Task: estimate the r2SCAN result for an In atom (neighbours O at 2.05, 2.06, 2.08 and 2.11 Å; nearest metal Zn at 3.23 Å; 2.56 Å from the defect) at an O vacancy holding two H (charge +1; as two H on metals; the missing O was bonded to 2 In and 1 Ga; nearest metals Ga at 1.7 Å, In at 2.1 Å, Zn at 3.1 Å, In at 3.3 Å and Zn at 3.3 Å) in In-Ga-Zn oxide (amorphous, 5:1:6 metal atomic ratio) (remark: a learned potential made the glass; the structure isn't a minimum in HSE06; this method's Ga and In couplings were 30 to 70% too small in two measured radicals; the isotropic part lacks core polarization; this form is never the stable one in HSE06).
Answer: isotropic hyperfine constant A_iso of ¹¹⁵In -58.1 MHz, principal ¹¹⁵In hyperfine coupling constant of least magnitude -56.5 MHz, principal ¹¹⁵In hyperfine coupling constant of intermediate magnitude -58.2 MHz and largest-magnitude principal value of the ¹¹⁵In hyperfine tensor -59.6 MHz